| Formula | Symmetry | Theory | Density [g/cm^3] | Cohesive energy (E_coh) [eV/atom] | Electronic DOS g(EF) [per eV per atom] |
|---|---|---|---|---|---|
| LiCu2Si | Fm-3m, #225 | r2SCAN | 5.81 | 3.72 | 0.216 |